Calculated properties

## α-aluminium oxide, complex formed by substitutional hafnium on the aluminum site and substitutional hafnium on the aluminum site, charge 0, spin 1, about Ci symmetry, nucleus: Al with 6 O at 1.83 to 1.99 Å, 2.9 Å from the atom with the most spin, mean of 2 alike
HSE06 results
remark: the ground state is unsure; the isotropic part lacks core polarization
a_iso(²⁷Al): 4.33 MHz
²⁷Al anisotropic hyperfine constant b (A∥ = a + 2b): 0.37 MHz